Q: What does r²SCAN give for SnGeO4 [P-42_1m] (remark: doubtful: it includes the strain energy of another functional's geometry)?
A: The energy of formation is -1.8 eV per atom.